DFT results

m-HfO2, interstitial calcium atom (Ca_i), lowest-energy structure on the migration pathway by DFT-r2SCAN (remark: a rival form or path lies close; not checked against measurements) => relaxation volume of the defect with charge +2, electron chemical potential at the VBM 14.7 Å^3, charge-state +2 relaxation volume, Fermi level pinned to the conduction band edge 16.4 Å^3
SiCl3CH3 adspecies on the Si termination of TaSi2(10-12) by rev-vdW-DF2 => ΔE_ZPE upon adsorption 0.01 eV, q_ads (Bader) -0.05 e, work function shift on adsorption at 1 adsorbate per 1.53 nm² 0.03 eV, top harmonic vibrational frequency of the adsorbed species 3033 cm⁻¹
bilayer of MoSSe (Se-Mo-S from the bottom) on MoSe2 midway between AbA BcB and AbA CaC stacking, stacking sequence read from the bottom up, capital letters denote anions, lattice-matched by strain by HSE06-D3(BJ) on r2SCAN+rVV10 geometries (remark: not checked against measurements; sensitive to the layer spacing, which this method didn't relax) => stacking energy relative to AbA BcB 26.76 meV per unit cell
Y,Gd-codoped polar orthorhombic (Pca2_1) Hf0.5Zr0.5O2 with Y on 6.25% and Gd on 6.25% of the cation sites and compensating vacancies on 3.12% of the O sites, stress-free, Hf14Zr14Y2Gd2O62 SQS supercell, one configuration by DFT (LDA) => mean static relative permittivity at constant strain 24.8, κ along the long axis a (static, fixed strain) 20.9, static dielectric tensor component ε_22 at constant strain 24.8, static dielectric constant parallel to the polarization axis c at constant strain 28.7
wurtzite GaN [P63mc], Ge on N's site, net spin 0 μB at charge +5 and 1 μB at charge +4, in a metastable form at charge +4 by DFT-HSE06 (remark: it has rearranged away from the named sites; the same atoms are lower as another defect; one charge is never the lowest (negative U); an unsure charge correction) => mass-weighted structural difference ΔQ = (Σ m_i ΔR_i²)^½ between charge states +5 and +4 4.92 amu^½ Å, largest atomic displacement between the +5 and +4 charge states 0.40 Å
fluorinated bixbyite In2O3(111), with 10.1 F per nm², surface In atom (bonded to 3 O and 4 F; 1.9 Å below the surface's top heavy atom) by r2SCAN ΔSCF on r2SCAN+rVV10 geometries (remark: its lab check passed, but had no case like this; one of several forms of this termination) => In 3d5/2 chemical shift referenced to the substrate's own In 3d5/2 line 0.68 eV, ΔBE_initial(In 3d5/2) vs. substrate peak 0.29 eV, final-state contribution to the In 3d5/2 core-level shift relative to the substrate peak 0.39 eV
a Si dangling bond (backed by two O and one Si) near the interface of SiO2 on Si(110), 1.4 Å into the amorphous SiO2 from interface 1, total charge +1, reaction: Si-H → bare Si + H in a nearby bond by HISS (remark: one path at one site in one model; the same calculation in HSE06 missed its lab check) => energy of the transition state relative to the neutral passivated site alone and a hole at the valence edge of Si 2.81 eV, energy of the final state relative to the neutral passivated site alone and a hole at the valence edge of Si 2.15 eV
the gas-phase dissociative electron attachment e⁻ + NHCl2 → NHCl⁻ + Cl by B2GP-PLYP-D3(BJ)//ωB97X-D3(BJ) (remark: not checked against measurements) => thermochemical onset at 0 K 0.70 eV
P42/nmc tetragonal ZrO2, Be on 3.12% of cation sites, compensating O vacancies on 1.56% of O sites, stress-free, Zr31BeO63 SQS supercell, one configuration by DFT (LDA) (remark: not checked against measurements; the cell is held, and may deform if free) => average ion-clamped dielectric constant ε_∞ 5.50
clean Si(001)-2×1, band of the Si-Si stretch of SiH2 bonded to Si (one mode per cell) at the reacting site after the step Si2H6(g) → Si2H5* + H* (at the two atoms of one dimer (bare Si and bare Ge)), 2.4 nm² cell by DFT-PBEsol (remark: the product may have lower forms) => mean length of the bonds involved in the stretch 2.346 Å
dissociation step *CCCCO → *CCC + *CO on the (110) facet of Mo by RPBE//rev-vdW-DF2 (remark: not checked against measurements) => reaction energy at infinite separation of the adsorbed species -0.50 eV
fcc Rh(111)/Rh(111) interface with 12.4 × 10¹⁴ Si atoms/cm² between the two sides, written from bottom to top, close-packed rows parallel, upper lead a twin of the lower by PBEsol + Landauer transport (remark: the same calculation in r2SCAN missed its lab check on sharp joins of pure metals; an idealized interface; a lower structure may exist) => resistance–area product (RA) 0.702 fΩ m², ⟨R⟩, average electron reflection probability 60.3 %, area-normalised Landauer conductance, G/A 0.8593 ×10¹⁵ S/m²